[HSE06 (relaxed in HSE06) + transition-state theory with r2SCAN prefactors] O-site vacancy in a low-density amorphous InGaZnO4 model (4.75 g/cm³), mean value over samples (remark: a learned potential made the glass; not checked against measurements): log10 of the defect's diffusivity in cm²/s (charge +2, at 100 °C) = -22.9, log10 of the defect's diffusivity in cm²/s (charge +2, at 200 °C) = -18.3, log10 of the defect's diffusivity in cm²/s (charge +2, at 300 °C) = -15.4, log10 of the defect's diffusivity in cm²/s (charge +2, at 400 °C) = -13.3